First-principles data

Within r2SCAN meta-GGA, SmPdGa (Pnma) is found to have a ΔE$_f$ of -0.92 eV per atom.
Within r2SCAN+rVV10, the (10$\bar{1}$1) surface of InAlSe$_3$ (P6$_1$) is found to have an E$_{surf}$ of 0.51 J/m2.
A H interstitial defect in chalcopyrite cadmium germanium arsenide was studied in the study of a defect (r2SCAN, against HSE06's band edges), where its defect formation energy for a midgap Fermi level, minimized over the allowed atomic chemical potentials equals 1.30 eV.
Within r2SCAN+U, Sr16Cr7VSb8O48 (I4/m) is found to have a maximum atomic magnetic moment μ$_{max}$ of 2.43 μB, a saturation magnetization of 0.01 T and a ferromagnetic stabilization energy relative to the lowest competing magnetic order of -2 meV per magnetic atom.
Within r2SCAN+rVV10, As$_2$Te$_2$S (C2/m) is found to have a ρ of 5.37 g/cm³, a decomposition energy ΔE$_d$ (compound minus competing phases) of 33 meV per atom and a cohesive energy of 2.88 eV per atom.
Within the study of a defect (r2SCAN, against HSE06's band edges, with one trapped carrier's self-interaction removed), a substitutional Bi impurity at the Sn site in SnGe$_3$O$_8$ (Immm) is found to have a defect formation energy for a midgap Fermi level, minimized over the allowed atomic chemical potentials of 1.72 eV.
The (10$\bar{1}$2) surface of TaRu$_3$ (P$\bar{6}$m2) was studied in r2SCAN meta-GGA, where its E$_{surf}$ equals 2.68 J/m2.
Within G0W0 with spin-orbit coupling, Bi2TiO5 (Cmc21) is found to have a theoretical E$_{gap}$ of 3.86 eV.
Ni$_3$S$_8$ (R$\bar{3}$) was studied in r2SCAN meta-GGA, where its ρ equals 4.03 g/cm³, its decomposition energy ΔE$_d$ (compound minus competing phases) equals 55 meV per atom, its cohesive energy equals 3.71 eV per atom and its total density of states (TDOS) at E$_F$ equals 0.32 per eV per atom.
The neutral Sb vacancy in half-Heusler TiRhSb (F$\bar{4}$3m) was studied in r2SCAN meta-GGA, where its total magnetic moment difference (cell with one vacancy minus perfect cell) equals 1 μB.
matlockite-type bismuth oxychloride was studied in r2SCAN meta-GGA, where its ρ equals 7.53 g/cm³, its decomposition energy ΔE$_d$ (compound minus competing phases) equals -98 meV per atom and its cohesive energy equals 3.56 eV per atom. Measurements on it find a density of 7.72 g/cm³ (tetragonal, 298 K).
Within r2SCAN meta-GGA, the (0001) surface of Cs5AuBi2 (R-3m) is found to have a non-dissociative CH$_4$ adsorption energy with the r2SCAN functional of -0.10 eV.
The (10$\bar{1}$2) surface of Nb$_2$AlB$_6$ (P6/mmm) was studied in r2SCAN meta-GGA, where its E$_{surf}$ equals 2.23 J/m2.
The (010) surface of TaB (Cmcm) was studied in r2SCAN meta-GGA, where its E$_{surf}$ equals 3.39 J/m2.
Within r2SCAN meta-GGA, the (010) surface of ZnNiGe$_2$O$_6$ (C2/c) is found to have an E$_{vac}$ − E$_{VBM}$ of 6.57 eV.
ScAuSi (P$\bar{6}$m2) was studied in r2SCAN+rVV10, where its total magnetic moment per atom equals 0.00 μB per atom.
Within r2SCAN meta-GGA, Mo$_3$Te$_4$ (R$\bar{3}$) is found to have a ρ of 7.17 g/cm³, a decomposition energy ΔE$_d$ (compound minus competing phases) of -42 meV per atom, a cohesive energy of 4.01 eV per atom and a total density of states (TDOS) at E$_F$ of 0.31 per eV per atom.
The (010) surface of Fe$_3$Co$_7$ (C2/m) was studied in r2SCAN meta-GGA (remark: on (010), with the saddle 0.03 eV below the gas), where its r2SCAN E$_{act}$ for surface dissociation of H$_2$ (gas-phase initial state) equals 0 eV.
Within r2SCAN meta-GGA, Mg$_3$NiRh$_2$ (Cmmm) is found to have an atomic volume of 14.5 Å³ per atom.
Within r2SCAN meta-GGA, Mg3Ag4Sn (P4/mmm) is found to have a ρ of 6.96 g/cm³, a decomposition energy ΔE$_d$ (compound minus competing phases) of 25 meV per atom, a cohesive energy of 2.63 eV per atom and a total density of states (TDOS) at E$_F$ of 0.20 per eV per atom.
Within r2SCAN+rVV10, the (332) surface of Th$_2$Ag (I4/mcm) is found to have a work function of 3.51 eV.
Within r2SCAN meta-GGA, Nb5Bi (Cmmm) is found to have an energy cost of the most favourable interchange of two atoms of different species of 0.49 eV.
Within HSEsol, Cs$_8$Sm$_7$ScGe$_8$Se$_{32}$ (P1) (remark: 4f levels left out) is found to have a theoretical band gap with SOC of 2.43 eV.
Mo$_3$Co$_3$N (Fd$\bar{3}$m) was studied in DFT (PBEsol) (remark: the magnetic order is undecided), where its maximum atomic magnetic moment μ$_{max}$ equals 0.80 μB, its saturation magnetization equals 0.27 T, its Fermi-level spin polarization magnitude equals 8 % and its ferromagnetic stabilization energy relative to the lowest competing magnetic order equals 3 meV per magnetic atom.